First-principles data

Q: What does r2SCAN meta-GGA give for a (105) slab of tetragonal Ti₃W₅Co₂ in #123?
A: The work function is 4.57 eV.